DFT results

At the DFT (LDA) level, a 4-layer stack of BN in Ab Ca Ab Ba stacking (sites lettered from the bottom, anions in capitals) (remark: not checked against measurements; the LDA lacks long-range dispersion) shows an interlayer binding energy per van der Waals gap of 10.20 meV/Å².
According to DFT (LDA), 3-layer WSe₂ with AbA CaC AcA stacking (sites lettered from the bottom, anions in capitals) (remark: not checked against measurements; the LDA lacks long-range dispersion) has an interlayer binding energy per van der Waals gap of 12.98 meV/Å².